Compound  Symmetry  System  Functional  Remark  Isotropic hyperfine coupling constant of ¹⁷⁷Hf [MHz]  Dipolar ¹⁷⁷Hf hyperfine coupling constant T (A∥ = a_iso + 2T) [MHz]
HfZrO4  Pc  vacancy of O next to a vacancy of O, polar orthorhombic phase, Hf and Zr in alternate (001) planes, charge -1, spin 1/2, on the O site with 2 Hf and 2 Zr at a mean 2.19 Å and the O site with 2 Hf and 2 Zr at a mean 2.19 Å, about C1 symmetry, nucleus: Hf with 5 O at 2.03 to 2.21 Å, 3.31 Å from the atom with the most spin  r²SCAN on HSE06 geometries  hardly checked against measurements for such a metal; this charge is never the stable one; the isotropic part lacks core polarization  64.2  5.12
baddeleyite-type hafnium dioxide  -  defect pair of an interstitial H atom and La replacing Hf, charge +1, spin 1/2, about C1 symmetry, nucleus: Hf with 7 O at 2.02 to 2.28 Å, 3.91 Å from the atom with the most spin  PBEsol on HSE06 geometries  the isotropic part lacks core polarization  1.27  3.55
hafnon (hafnium(IV) silicate)  -  B replacing Si, charge +1, spin 1, about C2v symmetry, nucleus: Hf with 8 O at 2.07 to 2.46 Å, 2.46 Å from the atom with the most spin  HSE06 hybrid DFT  a lower, rearranged state exists; the isotropic part lacks core polarization  -8.69  -0.27
indium gallium zinc oxide (InGaZnO₄)  P2/m, no. 10  defect pair of a native O interstitial and Hf replacing In, Ga and Zn ordered in rows, charge +2, spin 1/2, on the In site with 6 O at a mean 2.19 Å, about Cs symmetry, nucleus: Hf with 7 O at 2.04 to 2.30 Å, part of the defect, 2.3 Å from the atom with the most spin  DD-PBE0 on HSE06 geometries  the isotropic part lacks core polarization  -7.78  -0.55